Calculated properties

1. (2×1) Si(001) with H termination everywhere else, band of the antisymmetric Si-C stretch of C bonded to four Si (mixed with the rock of SiH3 bonded to C; the higher in wavenumber of 2 such; 2 modes per cell) at the reacting site after the step Si2H6(g) → SiH3* + SiH3* (at the two atoms of one dimer (bare Si and bare C)), computational cell 2.4 nm² in area: r²SCAN+rVV10 (remark: the product may have lower forms) harmonic frequency ω of the band's lowest-frequency mode 713 cm⁻¹, highest harmonic frequency in the band 720 cm⁻¹